WSi2 (tungsten silicide) [#139], C randomly substituted for Si, Si-site fraction 18%, overall site fraction 12.2/100
functional: DFT (PBEsol)
remark: the lattice partly rebuilt itself on relaxing; a cell changed shape, which a film might not allow; some light atoms bonded to each other
theoretical density: 9.97 g/cc
volumetric strain with respect to the ideal crystal with an equal number of sites (error bar of at least 0.5 percentage points): -2.6 %

gas-phase reaction [SnCl2]2 → 2 SnCl2
functional: a collision-limit estimate on ωB97M-V//PBE0-D3(BJ)
remark: not checked against measurements
upper-limit estimate of log10(k∞ / s⁻¹) at T = 200 °C: 6.2
upper-limit estimate of log10(k∞ / s⁻¹) at T = 300 °C: 8.3
upper-limit estimate of log10(k∞ / s⁻¹) at T = 400 °C: 9.8